DFT results

Crystal  Space group  Theory  Remark  Formation energy referenced to the C2/m phases of SiTeI and GeTeI [meV/atom]
triclinic SiGe₃Te₄I₄  P1  HSE12s  doubtful: it includes the strain energy of another functional's geometry  0.860